When NiAl3 (Pnma) (cementite-type structure, axes c < a < b, in tension along [010], other stresses relaxed) is calculated with RPBE (remark: past the first instability in r2SCAN), the true stress at 12.5% tensile strain is 12.2 GPa, the true stress at 13.2% tensile strain is 12.4 GPa, the true stress at 13.5% tensile strain is 12.3 GPa, the true stress at 13.8% tensile strain is 12.2 GPa, the true stress at 14.1% tensile strain is 12.0 GPa and the true stress at 14.4% tensile strain is 11.7 GPa.
We ran PBEsol ΔSCF on r2SCAN+rVV10 geometries on a Cl atom (bonded to Mo, and to 2 Co of the surface; one of 2 alike) of intact adsorbed MoOCl4 on clean Co(0001) surface (adsorbate coverage of 1.19 per nm²) (remark: its lab check passed, but had no case like this; at best metastable, as a reacted form is lower) and found that its Cl 2p3/2 core-level binding energy relative to EF (calibrated against one experimental peak) is 198.88 eV.
When the gas-phase reaction WOCl4(NH3) → WOCl4 + NH3 is calculated with a collision-limit estimate on ωB97M-V//PBE0-D3(BJ) (remark: not checked against measurements), the log₁₀ of the upper-bound high-pressure-limit rate coefficient in s⁻¹ at 200 °C is 6.8, the log₁₀ of the upper-bound high-pressure-limit rate coefficient in s⁻¹ at 300 °C is 8.6 and the log₁₀ of the upper-bound high-pressure-limit rate coefficient in s⁻¹ at 400 °C is 9.8.
When a cluster of 3 Al atoms on the bare GaN(10-10) surface (most stable configuration found, no reaction with the surface) is calculated with r2SCAN+rVV10 (remark: this method missed its lab check; the intact adatom is only metastable; the program warned about an electronic state), the average adatom–adatom binding energy per atom of the cluster, isolated-adatom reference (positive = attractive) is 0.43 eV and the detachment energy of one atom to an isolated adatom is 0.66 eV.